DFT results

crystal  symmetry  method  remark  energy of mixing from In2Ga2P3As and In2Al2P3As in the R3m structure [meV/atom]
In<sub>2</sub>AlGaP<sub>3</sub>As  Pm, no. 6  PW91  doubtful: it includes the strain energy of another functional's geometry  1.168